{"compound": "Sc2InYN4", "space_group": "C2/m", "method": "GGA-PBEsol", "calculated smallest direct gap [eV]": 1.240}
{"compound": "ScZn3InO6", "space_group": "R3m", "method": "GGA-PBEsol", "hole mass (harmonic mean over directions) [m_e]": 1.104, "shear modulus (Hill average) [GPa]": 47.78, "Young's modulus (Hill average) [GPa]": 129.4, "elastic constant C11 [GPa]": 234.1, "elastic constant C12 [GPa]": 149.7}
{"compound": "Sc2C", "space_group": "P-3m1", "method": "r²SCAN", "lowest optical phonon at the zone centre (negative if imaginary) [cm⁻¹]": 203.9}
{"compound": "Si3C", "space_group": "P-3m1", "system": "+3% uniaxial strain parallel to [11-20]", "method": "GFN1-xTB (tight binding)", "volume [Å³/atom]": 16.5}
{"compound": "Rb2GeClBr3", "space_group": "Immm", "method": "BEEF-vdW", "remark": "without LO-TO splitting", "top optical phonon [cm-1]": 115}
{"compound": "Ca2PbBr6", "space_group": "C2/m", "system": "+2.4% (001) biaxial strain, out-of-plane dimension fixed", "method": "r2SCAN+D3(BJ)", "energy relative to the unstrained cell [meV/atom]": 4.541, "mean in-plane stress, positive in tension [GPa]": 0.848}
{"compound": "Pt3TeS3Se2", "space_group": "P3m1", "method": "optB88-vdW", "energy of formation [eV/atom]": -0.42}
{"compound": "Si6GeC5", "space_group": "P31m", "method": "HSE", "calculated band gap [eV]": 2.27}
{"compound": "RbAg2YCl6", "space_group": "R-3", "method": "r²SCAN", "volume [Å³/atom]": 31.6}
{"compound": "beta-HfMo2O8", "space_group": "C2/c", "system": "+2% (001) biaxial strain, out-of-plane dimension fixed", "method": "HSE", "calculated band gap [eV]": 4.35}
{"compound": "Cs4AuBr3", "space_group": "Cmmm", "method": "GAM", "lowest optical phonon at the zone centre (negative if imaginary) [cm⁻¹]": 20.51, "mean electronic relative permittivity": 2.729, "long-wavelength refractive index (mean over directions)": 1.652}
{"compound": "SrSnN2", "space_group": "I-42d", "method": "r²SCAN", "volume [Å³/atom]": 17.0}
{"compound": "K3RbS2", "space_group": "P-4m2", "system": "at 0.5 GPa", "method": "GGA-PBEsol", "calculated smallest direct gap [eV]": 2.293}
{"compound": "ZnLi3", "space_group": "Pm-3m", "method": "HSE", "lowest optical phonon at the zone centre (negative if imaginary) [cm⁻¹]": 177.9}
{"compound": "TaNbPt2Pd8", "space_group": "C2/m", "system": "+3% uniaxial strain parallel to [100]", "method": "r²SCAN", "remark": "without LO-TO splitting", "top optical phonon [cm-1]": 208}
{"compound": "Be2Zn2Te3S", "space_group": "Pm", "method": "SevenNet-l3i5+D3(BJ) (machine-learned potential)", "volume [Å³/atom]": 22.7}
{"compound": "MgYNS", "space_group": "P4/mmm", "method": "PET-OMat-S+D3(BJ) (machine-learned potential)", "shear modulus (Hill average) [GPa]": 80.49, "Young's modulus (Hill average) [GPa]": 193.8, "elastic constant C11 [GPa]": 271.2, "elastic constant C12 [GPa]": 70.26, "elastic constant C13 [GPa]": 33.58, "elastic constant C33 [GPa]": 187.8}
{"compound": "TiRu2", "space_group": "Fd-3m", "method": "MS1", "volume [Å³/atom]": 15.1}
{"compound": "ordered Hf0.75Zr0.25N", "space_group": "Pmm2", "system": "constrained to the Hf3TiN4 lattice", "method": "r²SCAN", "density of states within about 0.2 eV of the Fermi level [states/eV per atom]": 0.248}
{"compound": "WNbCSi", "space_group": "Pmm2", "method": "LDA (VWN)", "density of states within about 0.2 eV of the Fermi level [states/eV per atom]": 0.475, "mean Fermi velocity [10⁵ m/s]": 3.841}
{"compound": "Cs3RbN6I2", "space_group": "P4", "method": "GGA-PBEsol", "lowest optical phonon at the zone centre (negative if imaginary) [cm⁻¹]": 41.89, "mean electronic relative permittivity": 3.061, "long-wavelength refractive index (mean over directions)": 1.750, "birefringence (extraordinary less ordinary index)": -0.124}
{"compound": "NiSiGe", "space_group": "Pmn2_1", "system": "constrained to the PtSiGe lattice", "method": "HSE", "calculated band gap [eV]": 0.00}
{"compound": "In2AlGaTe4", "space_group": "I-42m", "method": "HISS", "calculated band gap [eV]": 0.34}
{"compound": "K2SbBr5", "space_group": "C2", "method": "r²SCAN", "hole mass (harmonic mean over directions) [m_e]": 1.308}